NiRuSbTe3 [P21], (100) surface | r²SCAN | surface energy σ 0.62 J m⁻²
LaY3Se4 [P63/mmc], (10-11) surface | r²SCAN+rVV10 | surface energy σ 0.97 J m⁻²
CaLa₂Ga₆ [P6/mmm], (0001) facet | r²SCAN | surface energy σ 1.29 J m⁻²
ReIr [P-6m2], (10-10) facet | r²SCAN | surface energy σ 3.32 J m⁻²
Cs2ZrSnTe4 [Pbcm], (210) surface | r²SCAN+rVV10 (remark: perhaps lowered by a distortion) | surface energy σ 0.35 J m⁻²
Ag₅Hg₂In₅(SO₄)₁₂ [P2], (011) facet | r²SCAN (remark: perhaps lowered by a distortion) | surface energy σ 0.46 J m⁻²
Sr₈Al₁₂SbO₂₄I [P-43m], (110) facet | r²SCAN (remark: may be polar) | surface energy σ 1.15 J m⁻²
quartz-type BPO4 [P3121], (11-22) surface | r²SCAN (remark: perhaps lowered by a distortion) | surface energy σ 1.13 J m⁻²